DFT results

crystal; symmetry; case; method; remark; result; measured
U2N2Se; P-3m1; -; PBEsol+SOC; doubtful; "density of electronic states g(E) within roughly 0.2 eV on either side of the Fermi level 1.652 states/eV per atom; maximum atom-resolved spin moment 0.974 Bohr magnetons; largest absolute orbital contribution to an atom's magnetic moment 1.563 Bohr magnetons"; ordered moment = 2.2 μB (for U, 4.2 K)
In2GaBNP3; P1; -1% biaxial strain in the (010) plane; GGA-PBEsol; -; calculated VBM–CBM gap 0.20 eV; -
InScN2; P-3m1; P-3m1 configuration, 25% heteroatomic pairs; AM05; doubtful: it includes the strain energy of another functional's geometry; E − E(P-3m1 order, 50% unlike pairs) -10.16 meV atom⁻¹; -
FeV2Si2; P4/mbm; -; OFR2; -; net magnetization 0.29 μ_B/atom; -
CaAs; P-62m; -0.5% [0001] uniaxial strain; HSE; -; calculated VBM–CBM gap 0.41 eV; -
LiNbIrAl; F-43m; -; SevenNet-0 (machine-learned potential); -; atomic volume 14.9 Å3/atom; -
Mg2Hg4Se5S; P1; -; r²SCAN; -; hole effective mass (harmonic mean over directions) 0.182 m_0; -
IrNiCu5; Cm; -; PET-OMat-S (machine-learned potential); -; "Hill shear modulus 54.06 GPa; E_Hill 147.0 GPa; isotropic Poisson ratio (VRH) 0.360; longitudinal wave speed cL in a polycrystal 4.715 km s⁻¹; transverse sound velocity vt of the polycrystalline aggregate 2.205 km s⁻¹; Debye characteristic temperature from elastic data 321.7 K"; -
SOBr2; P2_1/m; -; MACE-MPA-0+D3(BJ) (machine-learned potential); -; ΔHf -0.74 eV per atom; -
Mg2Cd5S5Se2; R3m; -; HISS; -; calculated VBM–CBM gap 1.29 eV; -
Hf2PtSe3Te3; Cm; +1.6% uniaxial strain along [100]; HSE12; -; calculated minimum direct band gap 1.088 eV; -
La2HfSn2; Immm; -; HSE; -; ΔHf -0.65 eV per atom; -
Cu5SnGe; P4/mmm; -; PET-OMat-S (machine-learned potential); -; ΔHf 0.06 eV per atom; -
LaSH; P-6m2; under 6 GPa; HSE; -; "cell parameter a 3.916 angstrom; length of lattice vector c 3.844 angstrom; crystal density 5.593 g/cm3; average nearest-neighbor distance ⟨dNN⟩ 2.497 angstrom; shortest center-to-vertex distance in the H coordination polyhedron 2.261 angstrom; maximum distance from H to its first-shell neighbors 2.261 angstrom"; -
K4WO5; I4; ε_biax = +1% in the (110) plane; HSE06+BSE; -; "binding energy of the lowest Q = 0 exciton 1.786 eV; photon energy of the first optically allowed exciton resonance 3.580 eV; index of refraction at 589 nm (excitons included) 1.828"; -
PbMnCdF6; P312; on the lattice of PbMnZnF6; HSE; -; maximum atom-resolved spin moment 4.622 Bohr magnetons; -